TiO₂ in non-crystalline form, one triplet O2 molecule | PBE0-D3(BJ) on r2SCAN+rVV10 geometries (remark: not checked against measurements; a learned potential made the glass; the search can miss sites where the gas takes an electron or reacts; in some cells what the saddle joins is unconfirmed, or the gas is partly an ion, which semilocal DFT favours, or some of the gas's spin passes to the glass, or the barrier is only a lower bound for its path, or a lower path may be missing, or the top is approximate, as no saddle converged) | median of E_TS − E_gas for permeation over 5 cells (TS: highest point of the easiest path through the glass, gas: free-gas reference state): 3.91 eV | median E_a for diffusion (highest transition state on the easiest route through the glass vs. the most stable site, n = 5 cells): 2.82 eV
interstitial H in amorphous SnO2, Fermi level at the conduction band minimum, against ½H2 | HISS (remark: a learned potential made the glass; not checked against measurements) | standard deviation across samples of the minimum formation energy over all sites, charge +1: 0.15 eV | standard deviation σ over samples of the formation energy E_f(q = -1) at each sample's most stable site, with q = -1 limited to hydride geometries: 0.34 eV